Computed values

OH⁻-mediated In–N bond scission in the InN model cluster InCl$_2$(H$_2$O)-NH$_2$ in water, 3 further explicit waters, etchant at 1 mol/L, hydrolysis | ωB97M-V/SMD//B3LYP-D4 (remark: this method missed its lab check; the metal has fewer neighbors than in many solids, so may react far more easily than its film; the metal may hold too few waters; ωB97M-V's barriers on metals are below measured ones) | gas-phase electronic contribution to ΔG‡ at 25 °C 22.4 kJ/mol | solvation contribution to the Gibbs free energy of activation (implicit solvent, 25 °C) 20.1 kJ/mol | ΔZPE‡ at 25 °C -2.2 kJ/mol | thermal enthalpy contribution to the Gibbs free energy of activation at 25 °C -1.1 kJ/mol | entropy correction (-TΔS) to the Gibbs activation energy at 25 °C 2.1 kJ/mol
otherwise H-covered Si(001)-2×1, reaction SiH2CH3* + H* → SiH2* + CH4(g) (elimination from an adsorbed fragment; the group's CH3 leaves with the other site's H) at the two atoms of one dimer (Ge-SiH2CH3 and Ge-H), 2.36 nm² cell | ωB97M-V//r2SCAN+rVV10 (remark: not checked against measurements; the path's product lies well above the lowest) | reaction energy to the separated products 1.97 eV | energy change of reaction up to the adsorbed products 1.82 eV | desorption energy of the volatile product 0.14 eV
second transition state in the aqueous cleavage of the Ga-As bond of Ga(OH)2(H2O)-AsH2 (a cluster model of GaAs) by acid hydrolysis with H3O⁺, 1 further explicit water, etchant at 1 mol/L, hydrolysis; at this point: Ga-As breaks | B3LYP-D4/C-PCM (remark: the vibrations don't confirm a saddle) | Ga–As_LG distance (LG: leaving group) 3.572 angstrom | magnitude of the unstable-mode frequency 12 cm⁻¹
W in place of one Ti atom 2.2 Å below the TiN(100) surface | rev-vdW-DF2 | height of the tungsten atom over the uppermost atoms of the pristine surface -2.14 angstrom | off-centre displacement of the tungsten atom 0.06 angstrom | shortest W–N distance 2.14 angstrom | q$_{Bader}$(W) 1.50 e | largest shift in a host atom's position 0.10 angstrom